tetragonal lead titanium oxide [P4mm, #99], fluorine in an interstitial position; DD-RSH-CAM; nearest-neighbour distance d<sub>NN</sub> of F (neighbour: Pb), charge +3: 2.03 Å; nearest-neighbour distance d<sub>NN</sub> of F (neighbour: Ti), charge -1: 2.11 Å